MACE-MPA-0+D3(BJ) (machine-learned potential) run on ordered Cd0.8Hg0.2Se (R3m), at 4 GPa (remark: without LO-TO splitting) finished: top optical phonon = 211 cm⁻¹
r2SCAN+D3(BJ) run on HfTeHBr (R3m) (remark: without LO-TO splitting) finished: top optical phonon = 1073 cm⁻¹